Computed values

According to Boltzmann equation in PET-MAD, on a structure that the potential relaxed and DFT didn't, ThBiLa$_3$O$_4$Te (P4mm, #99) (temperature: 300) has a Tr(κ$_L$)/3 at room temperature (BTE, ML interatomic potential) of 6.76 W m-1 K-1, a lattice thermal conductivity along the most conductive direction at room temperature from the Boltzmann transport equation with a machine-learned potential of 9.15 W m-1 K-1, a phonon thermal conductivity κ$_{ph}$ in the direction where it is lowest, from the Boltzmann equation with an ML potential at room temperature of 1.98 W m-1 K-1, an anisotropy factor κ$_{lat}$(max)/κ$_{lat}$(min) at room temperature from the BTE with MLIP force constants of 4.63, an isotopically pure mean κ$_L$ at room temperature (MLIP, BTE) of 6.83 W m-1 K-1 and a mean frequency-normalised phonon linewidth at room temperature from MLIP-based Boltzmann transport of 1.21 %.

According to r2SCAN, TmAgTe2 (P-421m) (remark: 4f moments left out) has a net magnetization of 0.0 μB/atom.

According to r2SCAN, VNb$_2$O$_6$ (P4$_2$/mnm, #136) has a site magnetic moment (max.) of 1.89 μB, a magnetization of 0.00 T and an energy of the lowest non-ferromagnetic order relative to the ferromagnetic state of -16 meV per magnetic atom.

At the HSE06 level, SbSiTe3 (R-3) shows a mean atomic volume of 35 Å³/atom.

According to r2SCAN, Zn$_2$CuLi$_4$Ge$_2$C$_6$ (P-3m1, #164) has a theoretical density of 3.74 g cm⁻³, a cohesive energy per atom of 4.58 eV per atom and a DOS at E$_F$ of 0.147 per eV per atom.

According to HSE06, Ti$_3$GeO$_8$ (P-4m2, #115) has a net magnetization of 0.0 μB/atom.

At the at 0 K, r2SCAN level, Ta$_2$SrSi$_4$O$_{14}$ (Cm, #8) shows a maximum r$_{ij}$^S of 50.64 pm/V, a constant-strain EO figure of merit n³r in the most favorable direction of 303.2 pm/V and a maximum clamped EO figure of merit n³r/ε$_r$ (ε$_r$ in the field direction) of 10.55 pm/V.

According to r2SCAN, a (010)-oriented YSb$_3$S$_6$ surface (Pmn2$_1$, #31) has a γ$_{surf}$ of 0.1 J m-2.